{"formula": "methyl-functionalized amorphous SiO2 (model of SiOCH) with 2.8 Si-CH3/nm² and 1.4 OH/nm²", "case": "reaction O-H* + Si2Cl6 → O-Si(SiCl3)Cl2* + HCl, supercell area of 1.45 nm²", "xc": "HSE06-D3(BJ)//r2SCAN+rVV10", "remark": "r2SCAN+rVV10 missed its lab check on barriers; one patch of a glass that a learned potential made; the slab may have a lower form", "energy barrier with respect to the adsorbed state [eV]": 0.90, "E_TS relative to the separated reactants [eV]": 0.19}
{"formula": "(100) silicon with a 2×1 dimer reconstruction and every dimer atom singly H-terminated", "case": "etch step (*Si)SiBr3 + HBr(g) → *SiH + SiBr4(g) (HBr breaking the last Si-Si back bond; once the site has reacted with 2 HBr), in-plane cell area of 1.18 nm²", "xc": "r2SCAN+rVV10", "remark": "this method missed its lab check on barriers; a lower path may exist", "reaction barrier measured from the adsorbed initial state [eV]": 1.87, "TS energy relative to isolated reactants [eV]": 1.66, "ΔE_overall (maximum of later-state minus earlier-state energy, incl. desorption) [eV]": 1.87}